Sr2STe [#123], at the lattice parameters of Ba2STe
functional: HSE06
computed minimum vertical band gap: 3.075 eV

anticotunnite dilithium oxide, +1.2% (001) biaxial strain
functional: vdW-DF2
computed minimum vertical band gap: 5.136 eV

indium orthotantalate (InTaO4) [#65], uniaxial strain ε = +1% along [100]
functional: DD-RSH-CAM
computed minimum vertical band gap: 4.969 eV

Al4BAs5 [#160], at the lattice parameters of Al4BP5
functional: HSE06
computed minimum vertical band gap: 1.505 eV